According to LAK ΔSCF on r2SCAN geometries, a Ga atom (with a share of the trapped electrons; neighbours O at 1.88, 1.91 and 1.93 Å; nearest metal In at 2.66 Å; 1.38 Å from the defect) at an O vacancy (charge 0; the missing O was bonded to 1 In and 2 Ga; nearest metals Ga at 1.4 Å, In at 2.0 Å, Ga at 2.7 Å, Ga at 2.9 Å and Ga at 3.3 Å) in amorphous In-Ga oxide (In:Ga = 1:5) (remark: not checked against measurements; a learned potential made the glass) has a Ga 2p chemical shift in binding energy, referenced to the average of all Ga sites in the defect-free film of -0.52 eV.

At the HSE06 ΔSCF on r2SCAN geometries level, a Ga atom (neighbours O at 1.83, 1.84 and 1.84 Å; H at 1.60 Å; nearest metal Zn at 2.93 Å; 1.6 Å from the defect) at an O vacancy holding two H (charge 0; as two H on metals; the missing O was bonded to 2 Ga and 1 Zn; nearest metals Zn at 1.7 Å, Ga at 1.9 Å, Ga at 2.1 Å, Ga at 3.1 Å and Zn at 3.3 Å) in amorphous In-Ga-Zn oxide (In:Ga:Zn = 1:2:1) (remark: not checked against measurements; a learned potential made the glass) shows a Ga 2p chemical shift in binding energy, referenced to the average of all Ga sites in the defect-free film of 0.28 eV.

According to PBEsol ΔSCF on HSE06 geometries, a Ga atom (bonded to 4 O at 1.80 to 1.88 Å; bonded to the added O; 2.9 Å into the amorphous InGaZnO4 from the interface) at interstitial O (charge 0; 1.7 Å into the amorphous InGaZnO4 from the interface) in a stack of a-SiO2 on a-InGaZnO4 (remark: atoms' shifts narrowly missed their lab check; one small model of the interface) has a Ga 2p core-electron binding energy shift (ΔCEBE), zeroed at the interior average of the amorphous InGaZnO4 film without the defect of -0.08 eV, a gallium 2p chemical shift excluding final-state screening, referred to the average photoemission line inside the amorphous InGaZnO4 film without the defect of -0.11 eV and a core-hole screening part of the gallium 2p XPS peak shift from the mean position inside the defect-free amorphous InGaZnO4 layer of 0.03 eV.

At the LAK ΔSCF on r2SCAN geometries level, a Ga atom (neighbours O at 1.83, 1.86, 1.87 and 1.87 Å; nearest metal Ga at 2.91 Å) in a-GaZnO (Ga:Zn = 2:1) (sample 3, generated by quenching, no defect introduced) (remark: not checked against measurements; a learned potential made the glass) shows a Ga 2p chemical shift in binding energy, referenced to the average of all Ga sites in the defect-free film of 0.14 eV.

According to r2SCAN ΔSCF, the nearest metal to an H on metal at an O vacancy holding two H (charge +2) in amorphous indium gallium zinc oxide with an atomic ratio of In:Ga:Zn = 2:3:1 (remark: not checked against measurements; a learned potential made the glass; without the cell's charged background, about 0.2 eV higher per unit of positive charge; some sites include a lasting rearrangement of the glass) has a Ga 2p BE shift vs. the defect-free film's Ga mean (average of 8 Ga sites) of 0.20 eV, a lower end of the range of Ga 2p binding-energy shifts ΔE_b at 8 Ga sites (zero at the Ga mean of the film without defects) of -0.15 eV and a Ga 2p BE shift vs. the defect-free film's Ga mean (highest of 8 sites occupied by Ga) of 0.56 eV.

At the PBEsol ΔSCF on HSE06 geometries level, a Ga atom (bonded to 2 N at 1.89 to 1.95 Å and 2 O at 1.96 to 2.00 Å; 2.0 Å from the defect's centre; 0.8 Å into the GaN from the interface at the Ga face (0001) of GaN) at an N vacancy (charge +1; 1.3 Å into the GaN from the interface at the Ga face (0001) of GaN) in a stack of SiO2 on polar GaN surfaces (remark: atoms' shifts narrowly missed their lab check; one small model of the interface; atoms move off their sites) shows a Ga 2p core-level shift relative to the mean binding energy inside defect-free GaN of 1.32 eV, a Ga 2p ΔBE (initial-state part, ref. mean BE inside GaN without the defect) of 1.01 eV and a total Ga 2p BE shift minus its initial-state part (ref. mean line inside defect-free GaN) of 0.31 eV.

At the LAK ΔSCF on r2SCAN geometries level, a Ga atom (neighbours O at 1.86, 1.95, 1.98 and 2.25 Å; H at 1.55 Å; nearest metal Ga at 3.02 Å; 1.55 Å from the defect) at an O vacancy holding one H (charge -1; as H on metal; the missing O was bonded to 3 Ga; nearest metals Ga at 1.9 Å, Ga at 2.0 Å, Ga at 2.5 Å, Ga at 2.9 Å and Zn at 3.0 Å) in a-GaZnO (Ga:Zn = 5:1) (remark: not checked against measurements; a learned potential made the glass; metals trap two of the electrons; includes a lasting rearrangement of the glass; without the cell's charged background, about 0.2 eV higher per unit of positive charge) shows a Ga 2p chemical shift in binding energy, referenced to the average of all Ga sites in the defect-free film of -0.16 eV.

At the HSE06 ΔSCF on r2SCAN geometries level, a Ga atom (with a share of the trapped electrons; neighbours O at 1.86, 1.92 and 1.96 Å; nearest metal Zn at 2.44 Å; 3.38 Å from the defect) at interstitial H (charge -1; as a hydroxyl; nearest metals Zn at 2.2 Å, Zn at 2.3 Å, Ga at 2.4 Å, Ga at 2.5 Å and Zn at 2.6 Å) in a-GaZnO (Ga:Zn = 1:1) (remark: not checked against measurements; a learned potential made the glass; metals trap two of the electrons; includes a lasting rearrangement of the glass; without the cell's charged background, about 0.2 eV higher per unit of positive charge) shows a Ga 2p chemical shift in binding energy, referenced to the average of all Ga sites in the defect-free film of -0.48 eV.